FePdNi4 [C2/m], (100) surface, 3.8 Å film by HSE06 → work function Φ 4.1 eV